Computed values

Calculations on the product complex of the gas-phase ligand exchange Ir(cod)Cp + Al(CH3)3 → Ir(CH3)(cod) + Al(CH3)2Cp (singlet; cod: 1,5-cyclooctadiene) with ωB97X-D3(BJ) yield a S − ΣS(free reactants) at 298 K, 1 bar of -199.9 J/(mol K), an additional inter-reactant Ir–Al bond distance of 2.46 Å, a Mayer bond index of the additional Ir–Al bond joining the two reactants of 0.54 and a q_Hirshfeld (first reactant fragment) of 0.18 e.

With ωB97X-D3(BJ), we obtain for the product complex of the gas-phase protolysis WBr5 + HN(CH3)2 → W(N(CH3)2)Br4 + HBr (doublet) a S − ΣS(free reactants) at 298 K, 1 bar of -151.4 J/(mol K), a q_Hirshfeld (first reactant fragment) of -0.10 e and an excess of spin-up over spin-down electrons on the first reactant's atoms of 1.02.

Calculations on the product complex of the gas-phase protolysis Rh(EtCp)(cod) + HI → Rh(cod)I + EtCpH (singlet; EtCpH: 1-ethylcyclopentadiene, cod: 1,5-cyclooctadiene) with ωB97X-D3(BJ) yield a S − ΣS(free reactants) at 298 K, 1 bar of -156.9 J/(mol K) and a q_Hirshfeld (first reactant fragment) of 0.29 e.

Calculations on the reactant complex of the gas-phase addition Mo((CH3)3CN)2(N(CH3)2)2 + BH3 → MoH(BH2NC(CH3)3)((CH3)3CN)(N(CH3)2)2 (singlet) with ωB97X-D3(BJ) yield a S − ΣS(free reactants) at 298 K, 1 bar of -175.0 J/(mol K), an additional inter-reactant Mo–B bond distance of 2.55 Å, a Mayer bond index of the additional Mo–B bond joining the two reactants of 0.16, an additional inter-reactant N–B bond distance of 1.56 Å, a Mayer bond index of the additional N–B bond joining the two reactants of 0.74 and a q_Hirshfeld (first reactant fragment) of 0.29 e.

With ωB97X-D3(BJ), we obtain for the pre-reaction complex of the gas-phase protolysis TaBr5 + CH3CH2OH → Ta(CH3CH2O)Br4 + HBr (singlet) a S − ΣS(free reactants) at 298 K, 1 bar of -158.0 J/(mol K) and a q_Hirshfeld (first reactant fragment) of -0.23 e.

Calculations on the exit-channel complex of the gas-phase W(CH3)6 + NH2 → W(CH2)(CH3)5 + NH3 abstraction (doublet) with ωB97X-D3(BJ) yield a S − ΣS(free reactants) at 298 K, 1 bar of -147.3 J/(mol K), an additional inter-reactant W–N bond distance of 2.32 Å, a Mayer bond index of the additional W–N bond joining the two reactants of 0.46, a q_Hirshfeld (first reactant fragment) of -0.12 e and an excess of spin-up over spin-down electrons on the first reactant's atoms of 0.99.

Calculations on the pre-reactive complex for gas-phase ligand exchange between Pt(CH2CHCH2)2 and BH3 to form PtH(CH2CHCH2) and BH2CH2CHCH2 (singlet) with ωB97X-D3(BJ) yield a S − ΣS(free reactants) at 298 K, 1 bar of -138.6 J/(mol K), an additional inter-reactant Pt–B bond distance of 2.42 Å, a Mayer bond index of the additional Pt–B bond joining the two reactants of 0.37 and a q_Hirshfeld (first reactant fragment) of 0.31 e.

With ωB97X-D3(BJ), we obtain for the reactant complex of the gas-phase abstraction TiI4 + GeH3 → TiI3 + GeH3I (doublet) a S − ΣS(free reactants) at 298 K, 1 bar of -106.6 J/(mol K), a q_Hirshfeld (first reactant fragment) of 0.04 e and an excess of spin-up over spin-down electrons on the first reactant's atoms of 0.04.

Calculations on the product complex of the gas-phase ligand exchange Ti(N(CH3)2)2Cl2 + Si2H6 → TiH(N(CH3)2)Cl2 + CH3N(CH3)SiH2SiH3 (singlet) with ωB97X-D3(BJ) yield a S − ΣS(free reactants) at 298 K, 1 bar of -193.1 J/(mol K) and a q_Hirshfeld (first reactant fragment) of 0.01 e.

With ωB97X-D3(BJ), we obtain for the product complex of the gas-phase abstraction MoH2(EtCp)2 + H → MoH(EtCp)2 + H2 (doublet) a S − ΣS(free reactants) at 298 K, 1 bar of -55.9 J/(mol K), a q_Hirshfeld (first reactant fragment) of -0.01 e and an excess of spin-up over spin-down electrons on the first reactant's atoms of 0.99.

With ωB97X-D3(BJ), we obtain for the reactant complex of the gas-phase protolysis CuCl + CH3CH2OH → Cu(CH3CH2O) + HCl (singlet) a S − ΣS(free reactants) at 298 K, 1 bar of -135.5 J/(mol K) and a q_Hirshfeld (first reactant fragment) of -0.22 e.